Calculated properties

Calculations on B3O6Y (#2) with r2SCAN+rVV10 yield a volumetric mass density of 3.65 g cm⁻³, an E_compound − E_competing phases of 61 meV/atom and an energy of cohesion of 6.99 eV atom⁻¹.
Calculations on As4S4Sc7Sr (#47) with r2SCAN yield a volumetric mass density of 4.26 g cm⁻³, an E_compound − E_competing phases of 36 meV/atom, an energy of cohesion of 5.21 eV atom⁻¹ and a N(EF) of 0.29 per eV per atom.
Calculations on Ga7Se10 (#5) with r2SCAN+rVV10 yield a volumetric mass density of 4.77 g cm⁻³, an E_compound − E_competing phases of 34 meV/atom and an energy of cohesion of 3.50 eV atom⁻¹.
Calculations on CdF6Si (#148) with r2SCAN yield a volumetric mass density of 4.31 g cm⁻³, an E_compound − E_competing phases of -38 meV/atom and an energy of cohesion of 4.43 eV atom⁻¹.
Calculations on Ba7F8S3 (#166) with r2SCAN+rVV10 yield a volumetric mass density of 4.69 g cm⁻³, an E_compound − E_competing phases of 14 meV/atom and an energy of cohesion of 5.37 eV atom⁻¹.
Calculations on Ta2C (P3m1) with r2SCAN yield a volumetric mass density of 14.95 g cm⁻³, an E_compound − E_competing phases of 42 meV/atom, an energy of cohesion of 8.50 eV atom⁻¹ and a N(EF) of 0.24 per eV per atom. Experiment gives Ta2C (hexagonal) a density of 15.1 g/cm³ (298 K) and a cohesive energy of 8.58 eV per atom (atomization energy from thermochemical data at 298 K).
Calculations on Hf3Hg3Os4Zr3 (#160) with r2SCAN yield a volumetric mass density of 14.62 g cm⁻³, an E_compound − E_competing phases of 219 meV/atom, an energy of cohesion of 5.70 eV atom⁻¹ and a N(EF) of 0.62 per eV per atom.
Calculations on B12MgSi2 (#36) with r2SCAN yield a volumetric mass density of 2.47 g cm⁻³, an E_compound − E_competing phases of 24 meV/atom and an energy of cohesion of 5.80 eV atom⁻¹.
Calculations on As2Sn2Sr (#166) with r2SCAN+rVV10 yield a volumetric mass density of 5.73 g cm⁻³, an energy of cohesion of 3.65 eV atom⁻¹ and a N(EF) of 0.017 per eV per atom.
Calculations on Sc4SiTe3 (P2/c) with r2SCAN yield a volumetric mass density of 5.02 g cm⁻³, an E_compound − E_competing phases of 5 meV/atom, an energy of cohesion of 4.69 eV atom⁻¹ and a N(EF) of 0.46 per eV per atom.
With r2SCAN+rVV10, we obtain for Hg2In3S12ScSn2 (#12) a volumetric mass density of 4.99 g cm⁻³, an E_compound − E_competing phases of 36 meV/atom and an energy of cohesion of 3.63 eV atom⁻¹.
Calculations on Li10N9Zn8 (#157) with r2SCAN yield a volumetric mass density of 4.65 g cm⁻³, an E_compound − E_competing phases of 16 meV/atom, an energy of cohesion of 3.00 eV atom⁻¹ and a N(EF) of 0.19 per eV per atom.